At the LDA level, polar orthorhombic (Pca21) Hf<sub>0.5</sub>Zr<sub>0.5</sub>O<sub>2</sub> with Sc on 9.38% of the cation sites and V on 9.38% of the cation sites (no applied stress, random alloy modelled by one Hf<sub>13</sub>Zr<sub>13</sub>Sc<sub>3</sub>V<sub>3</sub>O<sub>64</sub> SQS, single-domain, axis convention: 1 the longest axis, 3 parallel to P on the fluorite-referenced branch) (remark: not checked against measurements; uncertain, as one strain is very soft) shows a piezoelectric strain coefficient d<sub>31</sub> of -3.5 pm/V, a piezoelectric strain coefficient d<sub>32</sub> of -2.0 pm/V, a piezoelectric strain coefficient d<sub>15</sub> of -25.6 pm/V and a piezoelectric strain coefficient d<sub>24</sub> of 3.8 pm/V. At the r2SCAN+rVV10 level, polar orthorhombic (Pca21) HfO<sub>2</sub> with Y on 6.25% of the cation sites and V on 6.25% of the cation sites (no applied stress, random alloy modelled by one Hf<sub>28</sub>Y<sub>2</sub>V<sub>2</sub>O<sub>64</sub> SQS, single-domain, axis convention: 1 the longest axis, 3 parallel to P on the fluorite-referenced branch) (remark: not checked against measurements) shows a piezoelectric strain coefficient d<sub>31</sub> of -11.3 pm/V, a piezoelectric strain coefficient d<sub>32</sub> of -3.3 pm/V, a piezoelectric strain coefficient d<sub>15</sub> of 10.6 pm/V and a piezoelectric strain coefficient d<sub>24</sub> of 10.0 pm/V.